Simulation summary

Ta3B2 (space group P4/mbm, #127), (1 1 0) surface plane, B-terminated, with Ta2B2 beneath
functional: DFT-r2SCAN
electron work function: 4.88 eV